Simulation summary

r2SCAN run on BaSrSiO4(011) surface (P2_1/m) finished: surface energy per unit area = 0.65 J m⁻²
r2SCAN run on TaMnCo4(331) surface (F-43m) finished: surface energy per unit area = 2.77 J m⁻²
r2SCAN run on Sr4Al6O12S (I-43m), (110) surface finished: surface energy per unit area = 1.27 J m⁻²
r2SCAN run on nickelskutterudite (NiAs3) (Im-3), (110) surface, spin-restricted finished: surface energy per unit area = 0.70 J m⁻²
r2SCAN run on TaMnP(112) surface (Pnma) finished: surface energy per unit area = 1.90 J m⁻²
r2SCAN+rVV10 run on Hg2Cd2ZnTe5(118) surface (I-4m2) finished: surface energy per unit area = 0.37 J m⁻²
r2SCAN run on Ti3Si(20-21) surface (P6_3/mmc) finished: surface energy per unit area = 2.00 J m⁻²
r2SCAN run on Ta2Be (I4/mcm), (001) surface finished: surface energy per unit area = 3.06 J m⁻²